PtAlSi (F4̄3m, cubic) by GGA-PBEsol → V/N 16.2 Å³/atom